Formula, Symmetry, System, Functional, Remark, Result
wurtzite gallium mononitride, P6_3mc, "Mn–vacancy complex (MnGa–VGa), charge -3, spin 2, about Cs symmetry, nucleus: Ga with 4 N at 1.87 to 1.97 Å, 3.14 Å from the atom with the most spin, mean of 2 alike", r²SCAN on HSE06 geometries, may be spin-contaminated, quadrupole coupling eQVzz/h of ⁶⁹Ga -21.6 MHz; net spin on the atom (in its Voronoi cell) 0.019 electrons
monoclinic gallium sesquioxide, -, "F–Li complex (FO–LiGa), charge +2, spin 3/2, on the Ga site with 4 O at a mean 1.84 Å and the O site with 4 Ga at a mean 2.01 Å, about Cs symmetry, nucleus: Ga with 6 O at 1.93 to 2.06 Å, 2.02 Å from the atom with the most spin, mean of 2 alike", HSE06, the ground state is unsure, quadrupole coupling eQVzz/h of ⁶⁹Ga 12.9 MHz; field-gradient asymmetry η 0.75; net spin on the atom (in its Voronoi cell) -0.007 electrons; net s spin on the atom (in its PAW sphere) -0.004 electrons; net p spin on the atom (in its PAW sphere) -0.007 electrons